| compound | symmetry | case | method | remark | K0 [GPa] | experimental value |
|---|---|---|---|---|---|---|
| calcium oxide | - | - | PBEsol | - | 116 | bulk modulus = 110 GPa (NaCl type) |
| monoclinic Sn₂Sc₂Se₅ | Cm | - | PET-OMat-S (machine-learned potential) | - | 41 | - |
| monoclinic K₂O₆BrCl | Cm | - | SevenNet-l3i5 (machine-learned potential) | - | 16 | - |
| monoclinic In₂Al₂P₃As | Pm | with the lattice vectors of In₂Al₂P₃Sb | MACE-MPA-0 (machine-learned potential) | - | 61 | - |
| monoclinic K₂LaAlTe₄ | C2/m | - | MACE-MPA-0+D3(BJ) (machine-learned potential) | - | 31 | - |
| L12 Fe₃Pt | - | - | vdW-DF-cx | - | 174 | - |
| CuPt-ordered Ga₂PAs | - | with the lattice vectors of Al₂PAs | MACE-MPA-0 (machine-learned potential) | - | 79 | - |
| AgCl | P63mc | - | GFN1-xTB (tight binding) | - | 41 | AgCl (Fm-3m): bulk modulus = 43.4 GPa (295 K, calculated from measured elastic constants) |
| cubic HfZn₂ | Fd-3m | with the lattice vectors of HfCo₂ | PET-OMat-S (machine-learned potential) | - | 261 | - |
| Sn2ZnSe3 | P-3m1 | - | PET-OMAD-S (machine-learned potential) | - | 58 | - |
| MnFePd3Pt3 | Amm2 | - | PET-OMat-S (machine-learned potential) | - | 173 | - |
| tetragonal K₂PtF₄ | I4/mmm | - | MACE-MPA-0 (machine-learned potential) | - | 37 | - |
| orthorhombic TiTaCu₆ | Pmm2 | - | EAM (force field) | doubtful: it relaxed to a cell whose proportions differ from the given one's by over 8% | 122 | - |
| monoclinic Nb₃W₃C₅ | Cm | - | PET-OMat-S (machine-learned potential) | - | 211 | - |
| InGaAlP3 | P3m1 | on the lattice of InGaAlAs3 | PBEsol | - | 45 | - |
| cubic Pt₃Sn | Pm-3m | with the lattice vectors of Ti₃Sn | PBE | - | 128 | - |